First-principles data

tetragonal lanthanum yttrium selenide La₄YSe₅ (110) (I4/mmm), 6.0 Å film / r2SCAN+rVV10 / DOS near EF (about ±0.2 eV) 0.397 states/eV per atom
hexagonal Ti₂Ta intermetallic (P6/mmm), (101̄1) surface, 11.3 Å film / HSE06 (remark: doubtful: the cells may differ in a second way, such as a distortion that only some of them made, so their differences needn't come from the stated change) / DOS near EF (about ±0.2 eV) 1.109 states/eV per atom
orthorhombic Mg₂YAu intermetallic (Cmcm), (110) surface, 12.1 Å film / r2SCAN / DOS near EF (about ±0.2 eV) 0.630 states/eV per atom
tetragonal Ce₂Pd₂Cd intermetallic (P4/mbm), (100) surface, 7.7 Å film / PBEsol / DOS near EF (about ±0.2 eV) 3.110 states/eV per atom / spin polarization near the Fermi level 63.34 % / maximum spin magnetic moment on a single atom 0.969 μB
tetragonal IrCo₂Al intermetallic (P4/mmm), (110) surface, 3.7 Å film / LDA / DOS near EF (about ±0.2 eV) 1.630 states/eV per atom / spin polarization near the Fermi level -46.65 % / maximum spin magnetic moment on a single atom 1.159 μB
monoclinic PdAg₄Sn intermetallic (C2/m), (010) surface, 4.3 Å film / r2SCAN (remark: doubtful) / DOS near EF (about ±0.2 eV) 0.185 states/eV per atom
tetragonal TiRu₃Al₂ intermetallic (P4/mmm) / r2SCAN+D3(BJ) / DOS near EF (about ±0.2 eV) 0.637 states/eV per atom
monoclinic Mg₂YGa₄ intermetallic (C2/c), (100) surface, 8.1 Å film / r2SCAN / DOS near EF (about ±0.2 eV) 0.455 states/eV per atom
orthorhombic V₃W₃Cr₂ intermetallic (Immm), (010) surface, 4.3 Å film / HSE06 / DOS near EF (about ±0.2 eV) 0.975 states/eV per atom
Ti₄Ir₃ intermetallic, thin (101̄0)-oriented layer, about 13 Å thick / PBEsol (remark: doubtful: the average over energy may be far from the value at the Fermi level itself, and can even change the other way) / DOS near EF (about ±0.2 eV) 0.787 states/eV per atom
orthorhombic WSnS₃Se (110) (Imm2), 15.3 Å film / LDA / DOS near EF (about ±0.2 eV) 0.417 states/eV per atom
CoCuAl (P21/m), (100) surface, 3.8 Å film / HSE06 / DOS near EF (about ±0.2 eV) 0.393 states/eV per atom / spin polarization near the Fermi level 4.80 % / maximum spin magnetic moment on a single atom 1.898 μB